Calculated properties

clean (2×2)-reconstructed GaN(0001) with gallium adatoms, neutral Ge atom on Ga's site, slab model with a 1.05 nm² lateral cell; r2SCAN+rVV10 (remark: the polar slab has an unscreened field); Bader charge of the Ge atom (in an adatom's place): -0.25 e; Bader charge of the Ge atom (in the top atomic layer (a site that bears an adatom)): 1.13 e; Bader charge of the Ge atom (in the top atomic layer (a threefold site)): 1.43 e; Bader charge of the Ge atom (in the third atomic layer): 2.07 e; Bader charge of the Ge atom (in the fifth atomic layer): 2.06 e
a (001) superlattice of perovskite SrTiO3 and BaTiO3, 1 and 3 cation planes in turn, stress-free, space group Cm; r2SCAN+rVV10 (remark: not checked against measurements); calculated energy gap: 2.60 eV
surface-fluorinated (-111)-oriented monoclinic HfO2 (fluorine areal density 18.3 nm⁻²), I atom (bonded to Hf of the surface) of reacted HfI4 (split into HfI3 (on F) and I (on Hf)), surface coverage 0.76 nm⁻²; r2SCAN ΔSCF on r2SCAN+rVV10 geometries (remark: not checked against measurements; the surface is metastable, as it has a lower form; other products may be lower); I 3d5/2 binding energy shift relative to I bonded to Hf in gas-phase HfI4: -1.13 eV; I 3d5/2 CLS in the initial-state approximation, relative to I bonded to Hf in isolated HfI4 molecules: -0.14 eV; screening contribution to the I 3d5/2 binding energy shift with respect to I bound to Hf in gaseous HfI4: -0.99 eV
the gas-phase reaction In(C5Me5) → In + C5Me5; r2SCAN-D4//PBE0-D3(BJ) (remark: not checked against measurements; spin-orbit coupling is treated only roughly); bond strength as the dissociation enthalpy at T = 298 K: 262.3 kJ mol⁻¹
α-silicon nitride, interstitial carbon; DD-RSH-CAM (remark: a lower state may be missing; this method missed its lab check); (2+/+) double donor level above the valence band: 2.32 eV; (2+/+) double donor level below the conduction band: 4.93 eV; (+/0) donor level above the valence band: 2.84 eV; (+/0) donor level below the conduction band: 4.41 eV; (0/−) acceptor level above the valence band: 3.67 eV; (0/−) acceptor level below the conduction band: 3.58 eV
a free-standing (112) film of 6 cation layers cut from anatase (I41/amd) TiO2, with 1 HCl taken up on each face per 29 Å² cell; r2SCAN+rVV10 (remark: not checked against measurements); mean Bader charge of the cations in cation layer 1, counted inward from the surface and averaged over the two faces: 2.28 e; mean Bader charge of the cations in cation layer 2, counted inward from the surface and averaged over the two faces: 2.35 e; mean Bader charge of the cations in cation layer 3, counted inward from the surface and averaged over the two faces: 2.36 e
Br adsorbed on clean TiN(100), coverage 1.4 nm⁻², periodic surface cell, 0.71 nm² in area; r2SCAN+rVV10; work function: 4.38 eV; Δφ vs. the unmodified surface: 1.57 eV
B4 zinc oxide, scandium incorporated on the zinc sublattice, q = +1; HSE06; Sc self-force constant along the softest principal axis: 18.3 eV/Å²; middle eigenvalue of the on-site force-constant matrix of Sc: 21.7 eV/Å²; maximum principal value of the onsite force-constant tensor Φ_ii of the scandium atom: 21.7 eV/Å²
gas-phase reaction Mo(thd)3 → Mo(thd)2 + thd, thd: 2,2,6,6-tetramethyl-3,5-heptanedionato; ωB97M-V//PBE0-D3(BJ) (remark: not checked against measurements); bond strength as the dissociation enthalpy at T = 298 K: 429.1 kJ mol⁻¹; ΔG_rxn at 298 K and 1 bar: 359 kJ mol⁻¹; ΔG_rxn at 500 K and 1 bar: 311 kJ mol⁻¹; ΔG_rxn at 700 K and 1 bar: 262 kJ mol⁻¹
ceria (CeO2) [Fm-3m, cubic], fluorite phase, (111)[11-2] shear deformation with the remaining strain components free to relax; r2SCAN (remark: not checked against measurements; in r2SCAN an instability sets in before the peak); critical engineering shear strain at the stress peak: 28 %
TaIrTe4 [Pmn21], r2SCAN structure, axes a < b < c; HSE06 + Boltzmann transport with a constant mean free path (remark: not checked against measurements; without dispersion, so weakly bound layers or chains may lie too far apart; its Fermi surface is small, so slight doping could change this greatly; this method found a gap on its coarse mesh, which may be false); transverse ordinary magnetoresistance Δρ/ρ_0 (three-axis mean, B × mean free path = 100 T·nm): 12 %; transverse ordinary magnetoresistance Δρ/ρ_0 (three-axis mean, B × mean free path = 1000 T·nm): 230 %; longitudinal orbital magnetoresistance Δρ/ρ at Bℓ = 100 T nm, averaged over three axes: 6.8 %; longitudinal orbital magnetoresistance Δρ/ρ at Bℓ = 1000 T nm, averaged over three axes: 32 %
tetragonal-phase WSi2(110) / TiN(111) (N-terminated) coincidence interface containing interstitial C, one solute atom per 0.71 nm², with TiN strained 1.2% and 0.4% to fit a 4:9 surface-cell match at 0.2° rotation; PBEsol (remark: not checked against measurements; an idealized interface, with no sites tried inside the TiN); ΔE_seg for the preferred segregation site, vs an interstitial site in bulk WSi2 (<0 = bound): -3.68 eV
layered hexagonal AlN doped with 16.7 cat% In, held flat, Al40In8N48 SQS supercell, one configuration, coherent with wurtzite (0001) at +1% biaxial strain; LDA (remark: not checked against measurements); cell parameter a: 3.185 Å; unit-cell edge c: 4.538 Å
CH3CH2CH3(ads) on TaSi2(10-12) with Si termination; detailed balance with unit sticking on optB88-vdW//rev-vdW-DF2 (remark: the same calculation in rev-vdW-DF2 missed its lab check on binding energies); log10 of the thermal desorption rate constant k_des in s⁻¹ at 200 °C: 11.0; log10 of the thermal desorption rate constant k_des in s⁻¹ at 300 °C: 11.6; log10 of the thermal desorption rate constant k_des in s⁻¹ at 400 °C: 11.9
w-Ga0.75Sc0.25N:B with B at 12.5% of cation sites, stress-free, Ga30Sc12B6N48 SQS supercell, one configuration; PBEsol (remark: the same calculation in r2SCAN+rVV10 missed its lab check); high-frequency dielectric constant perpendicular to the c axis: 6.33; optical dielectric constant along the c-axis: 6.48
amorphous In-Ga-O with In:Ga = 3:1, In atom (with a share of the trapped electrons; neighbours O at 2.20, 2.22, 2.32 and 2.45 Å; nearest metal In at 3.05 Å; 3.1 Å from the defect) at interstitial H (charge -1; as a hydroxyl; nearest metals In at 2.6 Å, Ga at 2.6 Å, In at 2.8 Å, In at 2.8 Å and In at 3.1 Å); HSE06 on r2SCAN geometries (remark: such values missed their lab check, which had only other elements; a learned potential made the glass; it may ionize in a larger cell; metals trap two of the electrons, and in HSE06 such forms are almost never as stable as charge +1; includes a lasting rearrangement of the glass; the sign means little, as η is near 1); ¹¹⁵In quadrupolar coupling constant C_Q: 244 MHz; quadrupolar asymmetry parameter η_Q: 0.95
polar orthorhombic (Pca21) HfO2 with Ti on 6.25% of the cation sites, (111) film, +2% epitaxial strain, one Hf30Ti2O64 SQS supercell; r2SCAN+rVV10; Bader charge of Ti (average): 2.36 e; Bader charge of Hf (average): 2.73 e; Bader charge of O (average): -1.36 e
SiH2⁻ formation through loss of neutral NH2 in DEA to gaseous SiH2(NH2); r2SCAN-D4//ωB97X-D3(BJ) (remark: not checked against measurements); thermochemical threshold E_th(0 K): 2.26 eV
gaseous V(O)H⁻, anion of: hydridooxovanadium; ωB97M-V//ωB97X-D3(BJ); multiplicity of the most stable spin state: 4
the aqueous cleavage of the Nb-N bond of NbO(OH)2-NHNbO(OH)2 (a cluster model of the oxidised surface of a nitride of Nb) by OH⁻, 3 further explicit waters, etchant at 1 mol/L, hydrolysis; PBE0-D3(BJ)/SMD//B3LYP-D4 (remark: this method missed its lab check; includes the metal's uptake of water; the metal may hold too few waters; forms with a further bridge, which can be much lower, were left out); Gibbs free energy of the reactant complex relative to the separated reactants at 25 °C: -100.3 kJ mol⁻¹; activation free energy ΔG‡ for breaking the Nb-N bond at 25 °C (referenced to infinitely separated reactants): -55.6 kJ mol⁻¹; product-complex free energy at 25 °C, referenced to the free reactants: -135.2 kJ mol⁻¹
SiGe (F-43m) with B on 0.926% of the Si sites (2.2×10²⁰ cm⁻³), ordered alloy, periodic array of neutral dopants, at the undoped r2SCAN lattice, no spin-orbit coupling; TASK on r2SCAN geometries (remark: the same calculation in HSE06 missed its lab check); calculated energy gap change due to doping, between the band edges of host character: -0.011 eV
gas-phase dissociative electron attachment e⁻ + GaMe2(CH2SiMe3) → GaMe2⁻ + CH2SiMe3; PBE0-D3(BJ)//ωB97X-D3(BJ) (remark: not checked against measurements); thermochemical threshold E_th(0 K): 2.31 eV
amorphous InGaZnO4 of low density (5.24 g/cm³), O atom (bonded to 3 Ga; 3.46 Å from the defect) at an O vacancy holding two H (charge 0; as two H on metals; the missing O was bonded to 1 In, 1 Ga and 1 Zn; nearest metals Ga at 1.7 Å, Zn at 1.8 Å, In at 2.7 Å, Zn at 2.8 Å and In at 3.5 Å); r2SCAN (remark: such values missed their lab check; a learned potential made the glass); ¹⁷O quadrupolar coupling constant C_Q: 5.05 MHz; quadrupolar asymmetry parameter η_Q: 0.49
bare W(110), reaction [S]* + HfI4 → I* + [S]HfI3* at a full inhibitor layer of butanethiol (bound by BuSH → C4H9* + S* + ½ H2; 2.7 per nm²), 1.48 nm² cell; optB88-vdW//r2SCAN+rVV10 (remark: not checked against measurements); energy change of reaction from isolated reactants to adsorbed products: -0.87 eV; reaction energy to the fully separated products, referenced to the separated reactants: 3.35 eV